1. m-hafnium oxide, Br<sub>O</sub> defect, O site surrounded by 3 Hf atoms averaging 2.08 Å away, m<sub>tot</sub>(q = +5) = 0 μB, m<sub>tot</sub>(q = +4) = 1 μB: HISS (remark: it has rearranged away from the named sites; a lower electronic state was found; one charge is never the lowest (negative U); an unsure charge correction; the host also self-traps holes; such barriers missed their lab check, and real ones can be far lower) ΔE<sub>b</sub> for hole capture, q = +4 (classical, from potential energy curves along the configuration coordinate) 0.34 eV, hole capture barrier from Marcus theory (initial charge state +4) 0.27 eV
2. alpha-alumina (No. 167), C<sub>i</sub> defect, net spin moment: 1 μB for charge -1, 0 μB for charge -2: hybrid DFT (HSE06) (remark: such barriers missed their lab check, and real ones can be far lower) classical electron capture barrier at charge -1 from the configuration coordinate diagram 0.06 eV, electron capture barrier from Marcus theory (initial charge state -1) 0.10 eV, hole capture barrier from Marcus theory (initial charge state -2) 1.76 eV
3. InGaZnO<sub>4</sub> (IGZO) (No. 10), N<sub>O</sub>–V<sub>O</sub> complex, ordered-cation model, O site with local environment Ga×2, Zn×2, mean 1.99 Å, and O site with local environment Ga×2, Zn×2, mean 1.99 Å, N↑ − N↓ equivalent to 1 μB at q = +2 and 0 μB at q = +1, q = +2 not in its lowest-energy configuration but a metastable one: HISS (remark: the pair isn't bound at some charges; such barriers missed their lab check, and real ones can be far lower) classical electron capture barrier at charge +2 from the configuration coordinate diagram 0.47 eV, electron capture barrier from Marcus theory (initial charge state +2) 0.59 eV, ΔE<sub>b</sub> for hole capture, q = +1 (classical, from potential energy curves along the configuration coordinate) 0.00 eV, hole capture barrier from Marcus theory (initial charge state +1) 0.00 eV
4. hexagonal lanthanum oxide (No. 164), V<sub>La</sub> defect, net spin moment: 1 μB for charge -2, 0 μB for charge -3: HISS (remark: one charge is never the lowest (negative U); such barriers missed their lab check, and real ones can be far lower) classical electron capture barrier at charge -2 from the configuration coordinate diagram 1.32 eV
5. beta-gallium oxide, As<sub>O</sub> defect, O site surrounded by 3 Ga atoms averaging 1.91 Å away, m<sub>tot</sub>(q = +2) = 1 μB, m<sub>tot</sub>(q = +1) = 0 μB, q = +1 not in its ground-state configuration: DD-r2SCAN (remark: one charge is never the lowest (negative U); the host also self-traps holes; such barriers missed their lab check, and real ones can be far lower) ΔE<sub>b</sub> for hole capture, q = +1 (classical, from potential energy curves along the configuration coordinate) 0.78 eV, hole capture barrier from Marcus theory (initial charge state +1) 0.64 eV
6. HfZrO4 (Pc), vacancy of Zr, net spin 0 μB at charge -2 and 1 μB at charge -3, in a metastable form at charge -3: DD-r2SCAN (remark: a lower electronic state was found; one charge is never the lowest (negative U); one vibration describes it poorly; the host also self-traps holes; such barriers missed their lab check, and real ones can be far lower) ΔE<sub>b</sub> for hole capture, q = -3 (classical, from potential energy curves along the configuration coordinate) 0.34 eV
7. diamond cubic silicon (No. 227), Cu<sub>i</sub> defect, net spin moment: 0 μB for charge +1, 1 μB for charge 0: hybrid DFT (HSE06) (remark: depends on the cell's size; such barriers missed their lab check, and real ones can be far lower) classical electron capture barrier at charge +1 from the configuration coordinate diagram 0.38 eV, electron capture barrier from Marcus theory (initial charge state +1) 0.27 eV
8. α-quartz SiO2 (P3221), interstitial Na, net spin 0 μB at charge +1 and 1 μB at charge 0: DD-r2SCAN (remark: one charge is never the lowest (negative U); one vibration describes it poorly; from an extrapolated curve; such barriers missed their lab check, and real ones can be far lower) classical electron capture barrier at charge +1 from the configuration coordinate diagram 0.42 eV, electron capture barrier from Marcus theory (initial charge state +1) 0.35 eV, hole capture barrier from Marcus theory (initial charge state 0) 2.23 eV
9. 4H-SiC (P63mc), As on Si's site next to a vacancy of C, on the hexagonal site of Si and the quasi-cubic site of C, net spin 1 μB at charge 0 and 0 μB at charge -1: hybrid DFT (HSE06) (remark: such barriers missed their lab check, and real ones can be far lower) classical electron capture barrier at charge 0 from the configuration coordinate diagram 0.07 eV, electron capture barrier from Marcus theory (initial charge state 0) 0.02 eV, hole capture barrier from Marcus theory (initial charge state -1) 1.66 eV
10. sinoite (disilicon dinitride oxide), V<sub>N</sub> defect, net spin moment: 0 μB for charge -1, 1 μB for charge -2: HISS (remark: such barriers missed their lab check, and real ones can be far lower) classical electron capture barrier at charge -1 from the configuration coordinate diagram 0.03 eV, electron capture barrier from Marcus theory (initial charge state -1) 0.03 eV
11. zinc-blende GeSi, Mn<sub>Si</sub> defect, ordered alloy, total magnetic moment 2 μB for q = +1 and 3 μB for q = 0: HISS (remark: may be a broken-symmetry spin state; from an extrapolated curve; such barriers missed their lab check, and real ones can be far lower) classical electron capture barrier at charge +1 from the configuration coordinate diagram 2.20 eV, ΔE<sub>b</sub> for hole capture, q = 0 (classical, from potential energy curves along the configuration coordinate) 0.02 eV
12. CuAu-I ordered As<sub>2</sub>GaIn, Pt<sub>Ga</sub> defect, net spin moment: 1 μB for charge 0, 0 μB for charge -1: DD-r2SCAN (remark: such barriers missed their lab check, and real ones can be far lower) classical electron capture barrier at charge 0 from the configuration coordinate diagram 0.00 eV, electron capture barrier from Marcus theory (initial charge state 0) 0.00 eV, hole capture barrier from Marcus theory (initial charge state -1) 0.27 eV
13. wurtzite GaN (P63mc), Mn on Ga's site, net spin 2 μB at charge +2 and 3 μB at charge +1: DD-r2SCAN (remark: from an extrapolated curve; such barriers missed their lab check, and real ones can be far lower) classical electron capture barrier at charge +2 from the configuration coordinate diagram 1.86 eV
14. baddeleyite (zirconia), Os<sub>Zr</sub> defect, net spin moment: 2 μB for charge +2, 3 μB for charge +1: hybrid DFT (HSE06) (remark: a lower electronic state was found; the carrier changes its orbital on the way; from an extrapolated curve; such barriers missed their lab check, and real ones can be far lower) classical electron capture barrier at charge +2 from the configuration coordinate diagram 1.34 eV
15. diamond-cubic germanium, V<sub>Ge</sub> defect, net spin moment: 0 μB for charge 0, 1 μB for charge -1: hybrid DFT (HSE06) (remark: the spin is unsure; the carrier changes its orbital on the way; from an extrapolated curve; such barriers missed their lab check, and real ones can be far lower) classical electron capture barrier at charge 0 from the configuration coordinate diagram 1.20 eV, ΔE<sub>b</sub> for hole capture, q = -1 (classical, from potential energy curves along the configuration coordinate) 0.32 eV
16. β-Si3N4 (P63/m), Ge on N's site, on the N site with 3 Si neighbours at a mean 1.74 Å, net spin 1 μB at charge -2 and 0 μB at charge -3: DD-r2SCAN (remark: it has rearranged away from the named sites; one charge is never the lowest (negative U); such barriers missed their lab check, and real ones can be far lower) classical electron capture barrier at charge -2 from the configuration coordinate diagram 0.04 eV, electron capture barrier from Marcus theory (initial charge state -2) 0.05 eV
17. bixbyite indium oxide (No. 206), P<sub>O</sub> defect, net spin moment: 1 μB for charge +2, 0 μB for charge +1: HISS (remark: it has rearranged away from the named sites; one charge is never the lowest (negative U); such barriers missed their lab check, and real ones can be far lower) classical electron capture barrier at charge +2 from the configuration coordinate diagram 0.07 eV, electron capture barrier from Marcus theory (initial charge state +2) 0.09 eV